Simulation summary

A neutral gallium-on-aluminum antisite (GaAl) in ordered Ga0.75Al0.25As (Cm) (32-atom cell, chemical potentials of the pure elements) was studied in SevenNet-l3i5 (machine-learned potential), where its ΔEf equals 0.33 eV. Within MACE-MPA-0 (machine-learned potential), a neutral vacant iodine site (VI) in CdHgIP (Pmm2) (32-atom cell, chemical potentials of the pure elements) is found to have a ΔEf of 1.76 eV. Within PBE, a neutral vacant lithium site (Va_{Li}) in Suzuki-type Cl8Li6V (30-atom cell, chemical potentials of the pure elements) (remark: doubtful: it includes the strain energy of another functional's geometry) is found to have a ΔEf of 2.18 eV. Within PET-MAD-S 1.6 (machine-learned potential), a neutral antimony self-interstitial (Sb_{i}) in rocksalt SbY (Fm-3m) (32-site supercell, μ_Y at the Y-rich limit) is found to have a ΔEf of 7.33 eV. A neutral Al-on-Si antisite in SiAl7 (P4/mmm) (32-atom cell, Si-rich) was studied in PBE (remark: doubtful: it includes the strain energy of another functional's geometry), where its ΔEf equals -0.44 eV. A neutral vacant sulfur site (VS) in BiS2Tl (R-3m) (28-atom cell, chemical potentials of the pure elements) was studied in PET-OMat-S (machine-learned potential), where its ΔEf equals 1.87 eV. A neutral vacant lead site (VPb) in rocksalt PbSe (32-site supercell, μ_Pb at the Pb-rich limit) was studied in LAK (remark: doubtful: it includes the strain energy of another functional's geometry), where its ΔEf equals 2.87 eV. Within r2SCAN+rVV10, a neutral vacant selenium site (VSe) (next to 3 Mo) in ordered W0.5Mo0.5Se2 (P-6m2) (biaxially strained by -1.2% in the (0001) plane, supercell of 24 atoms, pure-element chemical potentials) (remark: doubtful: it includes the strain energy of another functional's geometry) is found to have a ΔEf of 2.86 eV. A neutral vacant indium site (VIn) in Ga2InN3 (P63mc) (36-atom cell, chemical potentials of the pure elements) was studied in SevenNet-0 (machine-learned potential), where its ΔEf equals 5.35 eV. A neutral tellurium-on-sulfur antisite (TeS) (3-fold site) in BiS2Sb3Te4 (P1) (30-atom cell, chemical potentials of the pure elements) was studied in vdW-DF-cx, where its ΔEf equals 0.42 eV. Within PET-OMat-S (machine-learned potential), a neutral vacant lithium site (VLi) in Ag3LiO2 (Ibam) (24-atom cell, chemical potentials of the pure elements) is found to have a ΔEf of 3.19 eV. Within r2SCAN+rVV10, a neutral palladium-on-zinc antisite (PdZn) (next to 8 Cd, 2 Pt and 2 Zn) in Cd4PdPtZn2 (Pmm2) (32-atom cell, chemical potentials of the pure elements) (remark: doubtful: it includes the strain energy of another functional's geometry) is found to have a ΔEf of -0.88 eV. Within optB88-vdW, a neutral vacant silicon site (VSi) (9-fold site) in NbReSi (P31m) (27-atom cell, chemical potentials of the pure elements) (remark: doubtful: it includes the strain energy of another functional's geometry) is found to have a ΔEf of 1.76 eV. Within PBE, a neutral N vacancy (next to 1 Ge and 3 Si) in GeSi5N8 (R-3m) (28-atom cell, from the pure elements) is found to have a ΔEf of 3.96 eV. A neutral vacant germanium site (VGe) in ordered MgGe0.5Si0.5N2 (P21) (32-atom cell, chemical potentials of the pure elements) was studied in PBE+D3(BJ) (remark: doubtful: it includes the strain energy of another functional's geometry), where its ΔEf equals 9.12 eV. Within PBE, a neutral silicon self-interstitial (Si_{i}) in La2O9SiTi2 (C2/m) (28-atom cell, chemical potentials of the pure elements) (remark: doubtful: it includes the strain energy of another functional's geometry) is found to have a ΔEf of 3.65 eV.